Computed values

SrPbScBiO6 (R3, #146) by GGA-PBEsol -> hole effective mass (harmonic mean over directions) 1.566 mₑ, polycrystalline shear modulus in the Voigt-Reuss-Hill approximation 55.20 GPa, Young's modulus E in the Hill approximation 144.2 GPa, largest normal-mode wavenumber at the simulation cell's Brillouin-zone center 678.9 cm-1, polycrystalline Poisson's ratio ν (Hill average) 0.306, longitudinal wave speed c_L in a polycrystal 5.077 km s⁻¹
Ti3CrAl2C2 (P3m1), neutral Al vacancy (next to 6 Al, 3 Cr and 3 Ti), 32-atom cell by HSEsol -> density of electronic states g(E) within roughly 0.4 eV on either side of the Fermi level 0.271 states/eV per atom, electron spin polarization in an energy window around E_F 1.65 %, net magnetic moment of the simulation cell (spin only) 7.786 μB, largest on-site spin moment 2.187 μB
ScZrS3 (P-6c2, #188) by HSE06 -> formation energy per atom -1.91 eV/atom
ordered PbSe0.375Te0.625 (P-4m2, #115), point defect V_Te[0] (site 4 of 4), simulation box of 32 atoms by r²SCAN -> net magnetic moment of the simulation cell (spin only) 0.000 μB, largest on-site spin moment 0.000 μB
Zr2TaRh (P4/mmm, #123), point defect W_Ta, sublattice concentration 1/8 by r²SCAN -> density of electronic states g(E) within roughly 0.4 eV on either side of the Fermi level 0.783 states/eV per atom
Rb2HOCl (P21/m), (100) surface, 12.5 Å film by r²SCAN -> γ_surf 0.20 J/m²
A15 Nb3Si (Pm-3n, #223), point defect Cd_Nb, sublattice concentration 1/24 by r²SCAN+D3(BJ)-ATM -> density of electronic states g(E) within roughly 0.4 eV on either side of the Fermi level 0.801 states/eV per atom
Sc3VO7 (C2221), Sn substituting for V, 1 in 4 by r²SCAN+rVV10 -> substitutional energy 4.80 eV
TiIrGe (P-6m2, #187), point defect Ga_Ge, sublattice concentration 1/12 by mBEEF -> density of electronic states g(E) within roughly 0.4 eV on either side of the Fermi level 0.610 states/eV per atom
LiInF3 (P-1, #2) by GGA-PBEsol -> S-wave velocity of the polycrystalline material 1.447 km s⁻¹, θ_D^el 193.9 K
Cu2GeS3 (copper germanium sulfide) (Cmc21, #36), (010) face, 9.6 Å thick film by SevenNet-0 (machine-learned potential) -> γ_surf 0.28 J/m²
TiMoSi (Pnma, #62), point defect Pt_Mo, sublattice concentration 1/8 by r²SCAN -> a-axis length 6.766 Å, cell length b 3.342 Å, c lattice constant 8.019 Å, average distance from the dopant site to its 10 nearest neighbors 2.732 Å, relative change in volume per atom -0.114 %